We ran HSE06-D3(BJ)//r2SCAN+rVV10 on the etch step (*O)3Si(OH) + H2O(g) + NH3(g) → (*O)2Si(OH)2 + *OH + NH3(g) (H2O breaking the Si-O back bond, with NH3 as the proton's relay) on amorphous SiO2 slab terminated with OH at an areal density of 4.1 nm⁻² (scission of the 1.62 Å bond at the Si with starting Si-O bonds of 1.59, 1.62, 1.64 and 1.65 Å, in-plane cell area 1.45 nm²) (remark: r2SCAN+rVV10 missed its lab check on barriers; a better way to the gas may need less; one patch of a glass that a learned potential made; one site of one small amorphous model; the saddle covers only part of the step; the surface is metastable, as it has a lower form) and found that its overall barrier (largest rise from any state to a later one, desorption included) is 1.79 eV.
We ran ωB97M-V//r2SCAN+rVV10 on the etch step (*Si)3SiH + F2(g) → (*Si)3SiF + HF(g) (F2 replacing H) on Si(111) whose top-layer Si atoms each carry one H (1.15 nm^2 surface supercell) (remark: r2SCAN+rVV10 missed its lab check on barriers; a lower path may exist; no saddle was found) and found that its overall barrier (largest rise from any state to a later one, desorption included) is 0.11 eV.
We ran RPBE on rescaled rev-vdW-DF2 geometries on inward hopping of F atoms at the stepped (321) facet of Mo (F areal density 1.8 nm⁻², from the energetically preferred site in the top 2.15 Å to that 2.15–4.3 Å below the surface) (remark: not checked against measurements; a host atom moved far off its site) and found that its overall barrier (without zero-point energy) is 0.72 eV.